Simulation summary

With r2SCAN, we obtain for La3PtGe3 in C2/m a V/N of 25.3 A^3/atom.

With r2SCAN, we obtain for Sr3Ac2UN6 in C2/m a V/N of 18.6 A^3/atom.

Calculations on Tl2SnVF6 in Pmmn with r²SCAN+U yield a V/N of 18.2 A^3/atom.

With r2SCAN, we obtain for Li4Sr2CaSb4 in Immm a V/N of 25.1 A^3/atom.

With r2SCAN, we obtain for BaMg2In2 in P4/mmm a V/N of 30.3 A^3/atom.

Calculations on Zr2MoGa in P4/mmm with r2SCAN yield a V/N of 18.8 A^3/atom.

With r2SCAN, we obtain for Y5FeAu2 in Pbam a V/N of 25.4 A^3/atom.

With r2SCAN, we obtain for TiTaCr in Amm2 a V/N of 15.6 A^3/atom.